Co1 Mg1 Rh1 Zr1 in F-43m was studied in r2SCAN meta-GGA, where its calculated bandgap equals 0.00 eV.
Within r2SCAN meta-GGA, Ca1 In2 Sn2 in Cmcm is found to have a free-carrier plasma energy without interband screening of 5.71 eV, a smallest eigenvalue of the unscreened plasma frequency tensor of 5.38 eV, a lowest bulk plasmon energy of 12.22 eV, a −ε_1/ε_2 at 633 nm of 1.3, a solar absorptance at zero transmittance of 18 % and a daylight transmission at 10 nm thickness of 17 %.
In1 Li1 Mg1 Mo3 O12 in P-1 was studied in r2SCAN meta-GGA, where its average electron effective mass equals 5.10 m₀.
Within HSE06 hybrid DFT, As1 Cl6 Cs1 Ge1 in P312 is found to have a calculated direct band gap of 3.92 eV and a calculated band gap with SOC of 3.80 eV.